Q: What does r2SCAN with HSE06 band edges give for the point defect Co_Ti in rutile TiO2 in P42/mnm (optimal growth conditions for doping, Co at -1.77 eV and Ti at -7.76 eV on a chemical-potential scale where the pure elements are 0) (remark: not converged with the cell's size; not checked against measurements)?
A: The formation energy with Fermi level at valence band top (charge -3) is 7.34 eV.

Task: estimate the rev-vdW-DF2 result for an ordered monolayer of the sulfonic acid C8H18O3S (R-SO3H → RSO3* + ½ H2, R = octyl) on bare Al(111) (4.15 molecules per nm², 2 per cell) (remark: this kind of calculation missed its lab check; such tilts were far too large).
Answer: mean tilt of the tails from the surface normal 37 degrees

Q: What does r2SCAN+rVV10 give for HfO2:Nd (Pca2₁, 6.25% cation-site substitution, 1.56% of O sites vacant for charge balance) (Hf30Nd2O63 SQS (one configuration), (111) film strained biaxially by 0%, collective polarization reversal, anions crossing the cation planes, Pbcm-mediated) (remark: 4f levels left out)?
A: The volume per cation site (at the transition state) is 33.15 Å³ and the calculated band gap (at the transition state) is 3.91 eV.

Task: estimate the PBEsol ΔSCF on HSE06 geometries result for an O atom (bonded to 3 Zr at 2.12 to 2.21 Å; 1.9 Å from the defect's centre; 3.3 Å into the amorphous ZrO2 from the interface) at an O vacancy (charge 0; 4.2 Å into the amorphous ZrO2 from the interface) in a stack of a-ZrO2 on a-Al2O3 (remark: atoms' shifts narrowly missed their lab check; one small model of the interface; includes a wider rearrangement of the stack).
Answer: core-level O 1s binding-energy shift (relative to the mean line inside the amorphous ZrO2 without the defect) -0.56 eV, initial-state part of the O 1s shift (relative to the mean line inside the amorphous ZrO2 without the defect) -0.34 eV and final-state (screening) part of the O 1s shift (relative to the mean line inside the amorphous ZrO2 without the defect) -0.22 eV

Task: estimate the rev-vdW-DF2 result for an ordered monolayer of the thiol C11H22S (R-SH → RS* + ½ H2, R = undec-10-enyl) on bare RuAl(110) (remark: this kind of calculation missed its lab check; r2SCAN+rVV10's magnetism here may be an artefact).
Answer: packing density with the lowest energy per molecule (out of 3.19, 3.99 and 5.32) 3.99 molecules/nm²

Q: What does HSE06 ΔSCF on r2SCAN geometries give for the O atom (of those within 4 Å) whose 1s level changes most at interstitial H (charge -1) in amorphous InGaZnO4 (remark: not checked against measurements; a learned potential made the glass; without the cell's charged background, about 0.2 eV higher per unit of positive charge; some sites aren't minima in HSE06; some sites include a lasting rearrangement of the glass; most sites probably have a lower form)?
A: The core-level O 1s binding-energy shift (relative to its element's mean in the defect-free film, mean over 66 sites) is -0.32 eV, the core-level O 1s binding-energy shift (relative to its element's mean in the defect-free film, lowest of 66 sites) is -1.24 eV, the core-level O 1s binding-energy shift (relative to its element's mean in the defect-free film, highest of 66 sites) is 0.85 eV and the core-level O 1s binding-energy shift (relative to its element's mean in the defect-free film, mean over the 4 sites where it's bonded to 2 Ga and 1 Zn) is -0.35 eV.

Q: What does DD-RSH-CAM give for Ce on Ge's site in diamond-cubic Ge in Fd-3m (remark: a further charge may be stable; this method missed its lab check)?
A: The lowest stable charge is -1 e.

Q: What does r2SCAN give for W in Pm-3n (A15, [100](011) shear, all other σij = 0)?
A: The volume change (at 1.4% shear strain) is 0.0 %, the volume change (at 3.5% shear strain) is 0.0 %, the volume change (at 7% shear strain) is 0.1 %, the volume change (at 10.5% shear strain) is 0.3 %, the volume change (at 14% shear strain) is 0.5 % and the volume change (at 17.5% shear strain) is 0.8 %.

Q: What does ωB97X-D3(BJ) give for the gas-phase protolysis HfI4 + PH3 → Hf(PH2)I3 + HI?
A: The Hf-I distance (reacting bond in the first reactant) is 2.64 Å, the Hf-I Mayer bond order (reacting bond in the first reactant) is 1.26, the Hirshfeld charge on the Hf in the first reactant is 0.39 e, the H-P distance (reacting bond in the second reactant) is 1.42 Å and the H-P Mayer bond order (reacting bond in the second reactant) is 0.98.

Task: estimate the DD-r2SCAN result for a nearest-neighbor Cl_O–V_Al pair in α-Al2O3 in R-3c (ground-state configuration in each charge state) (remark: the supercell may bias an open shell's anisotropy; not checked against measurements).
Answer: lowest principal value of the elastic dipole (positive if it expands the crystal) (charge -1, Fermi level at the valence band top) 11.4 eV, middle principal value of the elastic dipole (positive if it expands the crystal) (charge -1, Fermi level at the valence band top) 15.5 eV and highest principal value of the elastic dipole (positive if it expands the crystal) (charge -1, Fermi level at the valence band top) 24.2 eV

Q: What does r2SCAN on HSE06 geometries give for a nearest-neighbor Mg_C–O_C pair in cubic diamond (C) (charge +2, spin 1, about C3v symmetry, nucleus: C with 4 C at 1.53 to 1.55 Å, 2.33 Å from the atom with the most spin, mean of 6 alike)?
A: The net spin on the atom (in its Voronoi cell) is 0.037 electrons.

Task: estimate the r2SCAN result for a nearest-neighbor Ca_Ga–Hf_Ga pair in monoclinic Ga2O3 (charge 0, on the Ga site with 6 O at 1.94 to 2.07 Å, atom: Ca with 6 O at 2.16 to 2.35 Å, part of the defect).
Answer: Bader charge of Ca (ground state) 1.55 e

Q: What does PBEsol on r2SCAN geometries give for interstitial Si diffusion in N1 V2 in P-31m (remark: not checked against measurements)?
A: The migration barrier (within the (001) plane) is 1.96 eV, the migration barrier (in all three dimensions) is 2.82 eV and the solution energy at the highest saddle (against bulk Si) is 5.99 eV.

Task: estimate the RPBE//r2SCAN+rVV10 result for the reaction O-GaEt2* + OH → O-GaEt(CH2CH2)* + H2O (hydrogen abstraction by a radical; following O-H* + GaEt3 → O-GaEt2* + C2H6; the grafted Ga is bonded to one O and one OH of the surface) on (101)-oriented alpha-cristobalite SiO2 with a silanol number of 4.9 OH/nm2 (all single silanols) (simulation box cross-sectional area: 1.63 nm2) (remark: not checked against measurements).
Answer: reaction energy (from the separated reactants to the separated products) -1.09 eV, reaction energy (from the separated reactants to the adsorbed products, before desorption) -1.40 eV and desorption energy of the gaseous product 0.31 eV

Task: estimate the DD-PBE0 on HSE06 geometries result for Ta on Hf's site next to interstitial H in HfO2 in Pca21 (charge -1, spin 1/2, about C1 symmetry, nucleus: Hf with 7 O at 2.06 to 2.25 Å, 3.67 Å from the atom with the most spin) (remark: hardly checked against measurements for such a metal; the electron may be partly the host's own; the isotropic part lacks core polarization).
Answer: isotropic ¹⁷⁷Hf hyperfine coupling a 5.50 MHz and axial ¹⁷⁷Hf hyperfine coupling b (A∥ = a + 2b) 0.39 MHz

Task: estimate the r2SCAN ΔSCF on r2SCAN+rVV10 geometries result for a surface Co atom (bonded to H and 9 Co, and to Si of the adsorbate; 0.1 Å above the adsorbate-free surface's top heavy atom; one of 6 alike) beside intact adsorbed trisilylamine on bare Co(0001) (coverage 1.19 per nm²) (remark: its lab check passed, but had no case like this; its calibration, in a metal, may not carry over; at best metastable, as a reacted form is lower; about the mean of a spin-split line).
Answer: core-level Co 2p3/2 binding energy (from the Fermi level, calibrated to one measured line) 778.45 eV

Q: What does r2SCAN give for an extra Sn atom in amorphous SiO2 with one OH group to six Si (charge +2, mean over cells' lowest sites) (remark: this method missed its lab check; the glass is a bond-switching model)?
A: The distance from Sn to its nearest atom is 2.27 Å.

Task: estimate the r2SCAN+rVV10 result for the reaction OH* + MeOH → OMe* + H2O (surface group's replacement) on hydroxylated hexagonal-phase La2O3 (0001) (OH coverage = 10.0 nm⁻²) (slab model with a 1.20 nm² lateral cell) (remark: the saddle covers only part of the step).
Answer: H-O distance at the transition state (a bond that the reaction forms) 0.99 Å, La-O distance at the transition state (a bond that the reaction forms) 2.44 Å, O-H distance at the transition state (a bond that the reaction breaks) 1.68 Å, La-O distance at the transition state (a bond that the reaction breaks, shorter of two) 2.74 Å, La-O distance at the transition state (a bond that the reaction breaks, longer of two) 4.82 Å and lower bound on the transition state's imaginary frequency 45 cm-1

Q: What does r2SCAN ΔSCF on r2SCAN+rVV10 geometries give for an O atom (in CHO2, which has no bond to the surface; bonded to C; accepting 2 H bonds from N; one of 2 alike) of reacted HCOOH (split into CHO2 (with no bond to the surface) and H (on N)) on GaN(0001) with 0.75 ML NH2 and 0.25 ML NH3 together capping every top Ga atom (coverage 0.95 × 10¹⁴ cm⁻²) (remark: not checked against measurements; the slab has an unscreened polarization field; other products may be lower)?
A: The core-level O 1s binding-energy shift (relative to O bonded to C in gaseous HCOOH) is -4.08 eV, the initial-state part of the O 1s shift (relative to O bonded to C in gaseous HCOOH) is -2.23 eV and the final-state (screening) part of the O 1s shift (relative to O bonded to C in gaseous HCOOH) is -1.85 eV.

Task: estimate the optB88-vdW//rev-vdW-DF2 result for the elementary step SiBr3N(CH3)2* → N(CH3)2* + SiBr3* over Mo/Si-terminated MoSi2(110) (tetragonal phase) (remark: not checked against measurements; an adsorbate has partly split).
Answer: reaction energy (each species adsorbed separately) -0.11 eV

Task: estimate the r2SCAN result for an extra Bi atom in amorphous Ta2N (relaxed from the largest voids, mean over sites) (remark: this method missed its lab check; a learned potential made the glass; single hops understate the barrier to diffusion).
Answer: barrier of the easiest single hop 2.70 eV

Task: estimate the ωB97X-D3(BJ) result for gaseous ScCl2(NMe2)⁺ (doublet, cation of: dichloro(dimethylamido)scandium).
Answer: Sc-Cl distance (center to ligand) 2.225 Å, Sc-N distance 2.178 Å, Cl-Sc-Cl angle 124 degrees, smallest Cl-Sc-N angle 109 degrees and largest Cl-Sc-N angle 110 degrees

Q: What does dielectric-dependent range-separated hybrid r2SCAN give for N_Se adjacent to V_Se in the same Se plane, free-standing 2H-WSe2 single layer (remark: a charge is only barely stable; such values missed their lab check)?
A: The transition level above valence band (+1/0) is 0.12 eV, the transition level below conduction band (+1/0) is 2.46 eV and the transition level relative to the vacuum level (+1/0) is -5.65 eV.

Q: What does r2SCAN with semicore states give for a Zn atom (bonded to 3 O at 1.86 to 2.01 Å) in a-In–Ga–Zn–O with cation ratio In:Ga:Zn = 2:1:3 (no defects, quench #3) (remark: such values missed their lab check; a learned potential made the glass)?
A: The quadrupole coupling C_Q of ⁶⁷Zn is 48.0 MHz.